DFT results

crystal & symmetry & case & method & remark & result \\
\hline
substitutional F on the O site at the 180° (11-20) domain wall of LiNbO3 (R3c) & - & Y-type wall, q = +1, defect at (0.875, 0.25, 0.625) in the rhombohedral cell of the paraelectric parent, 82 Å² of wall per defect & HSE06 on r2SCAN+rVV10 geometries & not checked against measurements & ΔE‡ for motion of the undefected domain wall, same area of wall 0.219 eV \\
the reaction Al(N(CH3)2)3I* → Al(N(CH3)2)3* + I* on Al-terminated γ-TiAl(110) & - & - & rev-vdW-DF2 & - & length of the breaking Al-I bond in the transition state 3.45 angstrom; magnitude of the TS imaginary frequency with the slab atoms held fixed 45 cm^-1; net adsorbate charge at the transition state from Bader analysis -1.17 e; zero-point vibrational energy correction to the forward reaction barrier -0.04 eV \\
α-cristobalite SiO2(101) with 4.9 single silanols per nm² & - & reaction O-Hf(NEtMe)3* + AcOH → O-Hf(NEtMe)2(OAc)* + HNEtMe (co-reactant's ligand exchange; following O-H* + Hf(NEtMe)4 → O-Hf(NEtMe)3* + HNEtMe; the grafted Hf is bonded to one O and one OH of the surface), 1.63 nm² cell & ωB97M-V//r2SCAN+rVV10 & r2SCAN+rVV10 missed its lab check on barriers; a higher saddle may lie on the way; the saddle may be that of another motion & Ea from the adsorbed state 0.65 eV; saddle-point energy relative to the separated reactants -0.20 eV \\
gas-phase ion-pair formation e⁻ + ZrF4(py) → ZrF3(py)⁺ + F⁻ + e⁻ & - & py: pyridine & r2SCAN-D4//ωB97X-D3(BJ) & not checked against measurements & thermochemical threshold at 0 K 8.82 eV \\
5-atom Sb cluster on the bare TiN(100) surface & - & most stable flat-lying geometry & r2SCAN+rVV10 & - & shortest intracluster Sb–Sb distance 2.75 angstrom; closest contact with a surface Ti atom 2.94 angstrom; net Bader charge of the cluster -1.21 e; total Hirshfeld spin moment of the cluster 0.0 μ_B; cluster adhesion energy referenced to the unrelaxed gas-phase cluster in its supported shape (positive means bound) 4.99 eV \\
cubic indium(III) antimonide (InSb) & #216 & tensile axis ∥ [100], all other σij = 0 & DFT (PBEsol) & - & σ_true (tension, ε = 28.7%) 8.93 GPa; σ_true (tension, ε = 30%) 8.59 GPa \\
low-density amorphous structure of InGaZnO4 at 4.75 grams per cubic centimetre & - & 15 O atoms (those within 4 Å of the defect) at an O vacancy holding one H (charge -1; as H on metal; the missing O was bonded to 3 In; nearest metals In at 1.6 Å, In at 1.9 Å, In at 2.1 Å, Zn at 3.0 Å and Zn at 3.3 Å) & r2SCAN meta-GGA & not checked against measurements; a learned potential made the glass; it may ionize in a larger cell; metals trap two of the electrons, and in HSE06 such forms are almost never as stable as charge +1; without the cell's charged background, about 0.2 eV higher per unit of positive charge & average initial-state O 1s BE shift vs. the same atoms in the defect-free cell -0.28 eV \\
aqueous cleavage of the Si-F bond of Si(OSiH3)3-F (a cluster model of fluorinated SiO2) by HO2⁻ (keeping its O-O bond) & - & 3 additional explicit H₂O, etchant at 1 mol L⁻¹, associative reaction path & r2SCAN-D4/SMD//B3LYP-D4 & this method missed its lab check; the vibrations don't confirm a saddle & Gibbs free energy change at 25 °C from the separated reactants to transition state 1 (Si-O bond-forming step) 25.4 kJ/mol \\